First-principles data

crystal  case  theory  remark  isotropic Ge-73 hyperfine coupling of the atom with the most spin (charge state 0) [MHz]
regular Si-Si bond with added OH near the interface of SiO2 on Si0.75Ge0.25(001) strained to Si  1.6 Å into the Si0.75Ge0.25 from interface 1  DFT-HSE06  one site in one model; its depth differs with its charge; this method missed its lab check  -141.1